Simulation summary

An O atom (bonded to 2 In, 1 Ga and 1 Zn; 3.46 Å from the defect) at interstitial H (charge +1; as a hydroxyl; nearest metals Ga at 2.4 Å, In at 2.5 Å, Ga at 2.5 Å, Zn at 2.6 Å and Ga at 2.9 Å) in amorphous In-Ga-Zn oxide (In:Ga:Zn = 2:2:1) was studied in LAK on r2SCAN geometries (remark: such values missed their lab check; a learned potential made the glass), where its quadrupole coupling C_Q of ¹⁷O equals 1.42 MHz.
Ir on Si's site in GeSi3 (P-4m2) (an ordered alloy, on the 1c site with 4 Si neighbours at a mean 2.36 Å) was studied in r2SCAN with HSE06 band edges (remark: this method missed its lab check), where its highest stable charge equals 1 e.
An Al atom (bonded to 2 C and 2 Cl; one of 2 alike) of gaseous chlorodimethylaluminium dimer ([AlMe2Cl]2) (isolated gas-phase molecule) was studied in PBEsol ΔSCF on r2SCAN+rVV10 geometries (remark: its lab check passed, but lacked some of these elements), where its core-level Al 2p3/2 binding-energy shift (relative to Al bonded to 3 Cl in gaseous AlCl3) equals -2.47 eV.
Within LAK ΔSCF on r2SCAN geometries, a Ga atom (neighbours O at 1.82, 1.84 and 1.96 Å; H at 1.72 and 1.76 Å; nearest metal Zn at 2.89 Å; 1.66 Å from the defect) at an O vacancy holding two H (charge 0; as two H on metals; the missing O was bonded to 2 In, 1 Ga and 1 Zn; nearest metals Ga at 1.7 Å, Zn at 2.0 Å, In at 2.2 Å, In at 2.6 Å and Zn at 3.3 Å) in amorphous InGaZnO4 cooled from the melt at 3 K/ps (remark: not checked against measurements; a learned potential made the glass) is found to have a core-level Ga 2p binding-energy shift (relative to its element's mean in the defect-free film) of -0.25 eV.
Within RPBE//rev-vdW-DF2, the reaction cyclo[CH2CH2CH2CH2CH2CH]* → cyclo[CH2CH2CH2CH2CHCH]* + H* on Mo(321) (remark: not checked against measurements) is found to have a reaction energy (each species adsorbed separately) of -0.25 eV.
Within r2SCAN+rVV10, one Mn atom on free-standing graphene with a six-atom hole (one ring) whose 6 rim atoms are replaced by N (where it lands) (remark: the spin state depends on the k-mesh) is found to have a Hirshfeld moment of Mn of 4.73 μB and a net spin moment of 4.55 μB.
wurtzite AlN with Gd on 8.33% of the cation sites ((0001) film at +2% biaxial strain, one quasi-random Al44Gd4N48 cell, single domain) was studied in r2SCAN (remark: the same calculation in r2SCAN+rVV10 missed its lab check), where its piezoelectric constant d33,f of a clamped film (along its normal) equals 6.79 pm/V.
The etch step (*Ge)GeCl3 + *Ge-Cl → *Ge-*Ge + GeCl4(g), where the two that stay were already bonded before the step (GeCl4 leaving, with a neighbour's Cl; once the site has reacted with 2 Cl2) on Ge(100)-(2×1), with one Cl on each dimer atom (1.28 nm² cell) was studied in r2SCAN+rVV10 (remark: this method missed its lab check on desorption; includes the strain of a crowded layer), where its reaction energy (to the separated products) equals -0.31 eV.
Germanium on a nitrogen site at an I1-type (0001) stacking fault in gallium mononitride (P63mc) (net charge -1 e) was studied in r2SCAN (remark: not checked against measurements), where its segregation energy (on the site nearest the fault plane, negative if bound, from the side of the polar fault on which the guest's energy is lower) equals -0.055 eV.
Within r2SCAN with spin–orbit coupling + Boltzmann transport with a constant mean free path, cubic platinum dibismuthide (relaxed using the r2SCAN functional) (remark: the same calculation in r2SCAN missed its lab check; without dispersion, so weakly bound layers or chains may lie too far apart; the mean Hall coefficient's sign depends on the scattering that is assumed) is found to have an ordinary weak-field Hall coefficient at 295 K (negative if electron-like) of 26.2 ×10⁻¹⁰ m³/C.
Within r2SCAN, O vacancy close to the Si(001)/HfO2 interface (1.0 Å into the amorphous HfO2 from interface 2, the lower (001) face of Si against HfO2, at a site bonded to 1 Hf + 1 Si) (remark: one site in one model; shallow levels aren't counted) is found to have a stable charge across the gap of Si of 0.00 e.
SiCl4* → SiCl3* + Cl* on Co/Si-terminated CoSi(100) was studied in harmonic transition-state theory on r2SCAN+rVV10//rev-vdW-DF2 (remark: the same calculation in rev-vdW-DF2 missed its lab check on barriers; the slab's lower magnetic state isn't used), where its log10 of the forward rate constant in s⁻¹ (200 °C) equals 5.9, its log10 of the forward rate constant in s⁻¹ (300 °C) equals 7.1, its log10 of the forward rate constant in s⁻¹ (400 °C) equals 7.9, its log10 of the backward rate constant in s⁻¹ (300 °C, per site at unit coverages) equals -3.7 and its log10 of the reaction probability per collision from the gas (300 °C) equals -2.8.
Within HSE06 on r2SCAN geometries, an O atom (bonded to 2 In and 1 Zn; 2.77 Å from the defect) at an O vacancy (charge 0; the missing O was bonded to 3 In and 1 Zn; nearest metals Zn at 1.8 Å, In at 1.9 Å, In at 2.1 Å, In at 2.2 Å and In at 3.6 Å) in a-In–Ga–Zn–O with cation ratio In:Ga:Zn = 2:1:1 (remark: such values missed their lab check; a learned potential made the glass; includes a lasting rearrangement of the glass; the sign means little, as η is near 1) is found to have a quadrupole coupling C_Q of ¹⁷O of 2.69 MHz.
Within B2GP-PLYP-D3(BJ)//ωB97X-D3(BJ), gaseous IrCp(NMe3) (name: (cyclopentadienyl)(trimethylamine)iridium) (remark: not checked against measurements) is found to have a vertical ionization energy of 5.60 eV, an adiabatic ionization energy (the cation is rearranged) of 5.22 eV, an adiabatic electron affinity (the anion is rearranged) of 0.34 eV and an anion vertical detachment energy (the anion is rearranged) of 0.93 eV.
dissociative electron ionisation of isolated WCl4(OH) (products: WCl4, OH⁺, 2 e⁻) was studied in PBE0-D3(BJ)//ωB97X-D3(BJ) (remark: not checked against measurements), where its thermochemical threshold energy at 0 K equals 16.41 eV.
Within PBEsol on HSE06 geometries, a pair made of a vacant oxygen site and a vacant oxygen site (VO–VO) in ferroelectric orthorhombic hafnium(IV) oxide (charge -1, spin 1/2, on the O site with 4 Hf at a mean 2.18 Å and the O site with 4 Hf at a mean 2.18 Å, about C1 symmetry, nucleus: Hf with 6 O at 2.09 to 2.33 Å, 3.39 Å from the atom with the most spin) (remark: hardly checked against measurements for such a metal; this charge is never the stable one; the electron may be partly the host's own; the orbital term is left out, and may be large; the isotropic part lacks core polarization) is found to have an isotropic ¹⁷⁷Hf hyperfine coupling a of -9.90 MHz and an axial ¹⁷⁷Hf hyperfine coupling b (A∥ = a + 2b) of -1.98 MHz.